MoF6 adsorbed on pristine (110) surface of NiAl (0.92 nm² cell) was studied in r2SCAN+rVV10 (remark: the adsorbed molecule has a nearly broken bond), where its Δμ per cell on adsorption (positive for positive end outward) equals -0.52 e Å, its ΔΦ equals 1.02 eV, its ZPE correction to E_ads equals -0.01 eV and its ΔS_ads (harmonic, 250 °C, 1 bar) equals -174 J/(mol K).